Crystal  Space group  Case  Method  Result  measured
CuGdO$_2$  R$\bar{3}$m  -  r2SCAN+U  density 6.54 g/cm³; energy above competing phases 19 meV/atom  -
LaCa$_7$F$_{16}$  Fm$\bar{3}$m  -  PBE0  density 3.54 g/cm³; energy above competing phases 69 meV/atom  -
In$_2$Se$_2$S  I4$_1$md  -  r²SCAN  density 4.09 g/cm³; energy above competing phases 53 meV/atom; cohesive energy 3.23 eV/atom  -
CuPdS2  C2/m  -  r²SCAN  density 5.52 g/cm³; energy above competing phases 128 meV/atom; cohesive energy 3.73 eV/atom; states at Fermi level 0.09 per eV per atom  -
NiAs-type CoSb  -  -  r²SCAN  density 8.96 g/cm³; energy above competing phases 68 meV/atom; states at Fermi level 0.49 per eV per atom  density 8.8 g/cm³
CuAl2-type Fe$_2$B  -  -  r²SCAN  density 7.41 g/cm³; energy above competing phases -28 meV/atom; cohesive energy 5.42 eV/atom; states at Fermi level 0.51 per eV per atom  density 7.3 g/cm³ (tetragonal)
SnHg$_2$SiAs$_4$  I$\bar{4}$  -  r2SCAN+rVV10  density 6.80 g/cm³; energy above competing phases 31 meV/atom; cohesive energy 2.79 eV/atom; states at Fermi level 0.00 per eV per atom  -
In$_8$Ag$_4$Sr  I4/mmm  -  r²SCAN  density 7.97 g/cm³; energy above competing phases 28 meV/atom; cohesive energy 2.67 eV/atom; states at Fermi level 0.30 per eV per atom  -
GeSiO4  I-4  -  r²SCAN  density 2.99 g/cm³; energy above competing phases 58 meV/atom; cohesive energy 5.65 eV/atom  -
HfAl$_6$Lu$_{17}$O$_{36}$  P1  -  r²SCAN  density 8.75 g/cm³; energy above competing phases 60 meV/atom; cohesive energy 7.06 eV/atom  -
La$_8$Zn$_7$C$_8$Bi  Cm  -  r²SCAN  density 6.21 g/cm³; energy above competing phases 48 meV/atom; cohesive energy 4.76 eV/atom; states at Fermi level 0.62 per eV per atom  -
CaNa$_2$Si$_4$  R$\bar{3}$m  -  r2SCAN+rVV10  density 1.95 g/cm³; energy above competing phases 42 meV/atom; cohesive energy 3.58 eV/atom; states at Fermi level 0.12 per eV per atom  -
FeAs3O6  Cmc21  -  r2SCAN+U  density 3.96 g/cm³; energy above competing phases 205 meV/atom  -
MnBa$_2$O$_3$  C2/c  -  r2SCAN+U  density 5.86 g/cm³; energy above competing phases -20 meV/atom  -
Cs1 I2 In1  P21/c  -  r2SCAN+rVV10  density 4.54 g/cm³; energy above competing phases 39 meV/atom; cohesive energy 2.69 eV/atom  -
La4Se7S  P1  -  optB88-vdW  density 6.11 g/cm³; energy above competing phases 4 meV/atom  -
Th$_3$YAs$_4$  Pm$\bar{3}$m  -  r²SCAN  density 8.44 g/cm³; energy above competing phases 7 meV/atom; cohesive energy 5.83 eV/atom; states at Fermi level 0.49 per eV per atom  -
Sc$_5$Li$_3$Te$_8$  R$\bar{3}$m  -  r2SCAN+rVV10  density 5.20 g/cm³; energy above competing phases 15 meV/atom; cohesive energy 4.25 eV/atom; states at Fermi level 0.34 per eV per atom  -
KMg2Au3  Cmcm  -  r²SCAN  density 7.78 g/cm³; energy above competing phases 68 meV/atom; cohesive energy 2.87 eV/atom; states at Fermi level 0.24 per eV per atom  -
Ta$_{32}$GaCa$_7$O$_{88}$  P1  -  r²SCAN  density 7.61 g/cm³; energy above competing phases 13 meV/atom; cohesive energy 7.24 eV/atom  -
Ca$_2$SrO$_3$  P$\bar{3}$m1  -  r²SCAN  density 4.02 g/cm³; energy above competing phases 25 meV/atom; cohesive energy 5.53 eV/atom  -
Al$_2$MgGe$_2$  P$\bar{3}$m1  -  r²SCAN  density 3.79 g/cm³; energy above competing phases -26 meV/atom; cohesive energy 3.46 eV/atom; states at Fermi level 0.09 per eV per atom  -
Cr$_7$ZnSr$_{16}$Sb$_8$O$_{48}$  I4/m  -  r2SCAN+U  density 6.05 g/cm³; energy above competing phases 6 meV/atom; states at Fermi level 0.18 per eV per atom  -
MnAs4  C2/m  -  r²SCAN  density 5.54 g/cm³; energy above competing phases 76 meV/atom; cohesive energy 3.04 eV/atom; states at Fermi level 0.40 per eV per atom  -
Hf$_{32}$C$_{16}$O  R$\bar{3}$m  NM calculation  r²SCAN  density 12.57 g/cm³; cohesive energy 7.54 eV/atom; states at Fermi level 0.553 per eV per atom  -
NaGeTe$_2$  P$\bar{1}$  -  r2SCAN+rVV10  density 4.52 g/cm³; energy above competing phases -3 meV/atom; cohesive energy 3.05 eV/atom  -
GaCuZr  P6$_3$/mmc  -  r²SCAN  density 7.54 g/cm³; energy above competing phases 24 meV/atom; cohesive energy 4.62 eV/atom; states at Fermi level 0.75 per eV per atom  -
AuBi$_3$Se$_2$  P$\bar{3}$m1  -  r²SCAN  density 9.55 g/cm³; energy above competing phases 26 meV/atom; cohesive energy 2.77 eV/atom; states at Fermi level 0.37 per eV per atom  -
rock-salt YSb  Fm$\bar{3}$m  -  r²SCAN  density 5.85 g/cm³; energy above competing phases -307 meV/atom; cohesive energy 4.73 eV/atom; states at Fermi level 0.11 per eV per atom  density 5.97 g/cm³ (cubic), cohesive energy 911 kJ/mol (heats of formation)
Ti3CO3  P21/m  -  r²SCAN  density 4.54 g/cm³; energy above competing phases 27 meV/atom; cohesive energy 6.86 eV/atom; states at Fermi level 0.25 per eV per atom  -
PtRu$_5$  Cmmm  -  r²SCAN  density 14.05 g/cm³; energy above competing phases 71 meV/atom; cohesive energy 6.13 eV/atom; states at Fermi level 0.92 per eV per atom  -
Ta$_5$HfC$_6$  C2/m  -  r²SCAN  density 14.15 g/cm³; energy above competing phases -2 meV/atom; cohesive energy 8.40 eV/atom; states at Fermi level 0.29 per eV per atom  -